Computed values

Cd2Hg2S2SeTe (Amm2)
functional: DFT (PBEsol)
formation energy referenced to the Amm2 phases of Cd<sub>4</sub>S<sub>2</sub>SeTe and Hg<sub>4</sub>S<sub>2</sub>SeTe: 3.287 meV per atom